Calculated properties

* thermal Ir ALD process (precursor: Ir(C2H4)2(C5H5), reactants: HI then H₂, substrate: Ir(111)), doses: 10 Pa for 2 s then 100 Pa for 10 s then 100 Pa for 10 s, with 5 s purges: a mean-field microkinetic model on r2SCAN+rVV10//rev-vdW-DF2 (worse than guessing on published processes) (remark: this model missed its lab check; the model has no sink for the precursor's carbon, so any that stays limits growth; self-limited growth) net Ir growth per cycle (200 °C) 0.15 atoms/nm², net Ir growth per cycle (400 °C) 1.8 atoms/nm²